Calculated properties

Within r²SCAN shifted to the HSE06 gap, YScNi$_2$Sb$_2$ (#6) is found to have a n(0) of 4.12, a high-frequency relative permittivity of 17.0, a real refractive index (589 nm) of 4.35, a double refraction at long wavelengths of 0.021, a birefringence at 589 nm of 0.034 and a direct-transition absorption onset at α = 1 × 10⁴ cm⁻¹ of 1.29 eV. Within r²SCAN+rVV10 shifted to the HSE06 gap, trigonal TlPbSbCl6 (P-31c) is found to have a n(0) of 2.04, a high-frequency relative permittivity of 4.17, a real refractive index (589 nm) of 2.14, a double refraction at long wavelengths of 0.028, a birefringence at 589 nm of 0.027 and an Abbe value of 14. Within r²SCAN+rVV10 shifted to the HSE06 gap, K$_2$PdBr$_5$ (#107) is found to have a n(0) of 2.33, a high-frequency relative permittivity of 5.44, a real refractive index (589 nm) of 2.78, a double refraction at long wavelengths of 0.405, a birefringence at 589 nm of 0.558 and a direct-transition absorption onset at α = 1 × 10⁴ cm⁻¹ of 1.30 eV. Within r²SCAN+rVV10 shifted to the HSE06 gap, RbCeAuTe$_3$ (#63) is found to have a n(0) of 3.02, a high-frequency relative permittivity of 9.11, a real refractive index (589 nm) of 2.94, a double refraction at long wavelengths of 0.525, a birefringence at 589 nm of 0.451 and a direct-transition absorption onset at α = 1 × 10⁴ cm⁻¹ of 1.44 eV. K$_2$LiAlH$_6$ (#166) was studied in r²SCAN shifted to the HSE06 gap, where its n(0) equals 1.76, its high-frequency relative permittivity equals 3.08, its real refractive index (589 nm) equals 1.80, its double refraction at long wavelengths equals 0.009, its birefringence at 589 nm equals 0.010 and its Abbe value equals 27. TlBaCeBr$_6$ (#163) was studied in r²SCAN+U shifted to the HSE06 gap, where its n(0) equals 1.68, its high-frequency relative permittivity equals 2.84, its real refractive index (589 nm) equals 1.71, its double refraction at long wavelengths equals 0.032, its birefringence at 589 nm equals 0.034 and its Abbe value equals 43. Mg$_{14}$NiAlO$_{16}$ (#47) was studied in r²SCAN+U shifted to the HSE06 gap, where its n(0) equals 1.73, its high-frequency relative permittivity equals 3.00, its real refractive index (589 nm) equals 1.75, its double refraction at long wavelengths equals 0.024, its birefringence at 589 nm equals 0.030 and its direct-transition absorption onset at α = 1 × 10⁴ cm⁻¹ equals 4.84 eV. Cs$_4$InSbBr$_{12}$ (#123) was studied in r²SCAN+rVV10 shifted to the HSE06 gap, where its n(0) equals 2.04, its high-frequency relative permittivity equals 4.16, its real refractive index (589 nm) equals 1.67, its double refraction at long wavelengths equals 0.036, its birefringence at 589 nm equals 0.002 and its direct-transition absorption onset at α = 1 × 10⁴ cm⁻¹ equals 1.31 eV. Within r²SCAN+rVV10 shifted to the HSE06 gap, CH2N4O (P41212) is found to have a n(0) of 1.66, a high-frequency relative permittivity of 2.77, a real refractive index (589 nm) of 1.69, a double refraction at long wavelengths of 0.125, a birefringence at 589 nm of 0.131 and an Abbe value of 43. Within r²SCAN+U+rVV10 shifted to the HSE06 gap, tetragonal Cs2HgFeBr6 (I4/mmm) is found to have a n(0) of 2.04, a high-frequency relative permittivity of 4.17, a real refractive index (589 nm) of 2.27, a double refraction at long wavelengths of 0.253, a birefringence at 589 nm of 0.565 and a direct-transition absorption onset at α = 1 × 10⁴ cm⁻¹ of 2.32 eV. Within r²SCAN+U+rVV10 shifted to the HSE06 gap, TlMn$_2$Br$_6$ (#162) is found to have a n(0) of 2.77, a high-frequency relative permittivity of 7.68, a real refractive index (589 nm) of 1.66, a double refraction at long wavelengths of 0.133, a birefringence at 589 nm of 0.279 and a direct-transition absorption onset at α = 1 × 10⁴ cm⁻¹ of 0.83 eV. K$_6$MnSe$_4$ (#186) was studied in r²SCAN+rVV10 shifted to the HSE06 gap, where its n(0) equals 1.93, its high-frequency relative permittivity equals 3.73, its real refractive index (589 nm) equals 2.04, its double refraction at long wavelengths equals 0.011, its birefringence at 589 nm equals 0.020 and its direct-transition absorption onset at α = 1 × 10⁴ cm⁻¹ equals 2.66 eV.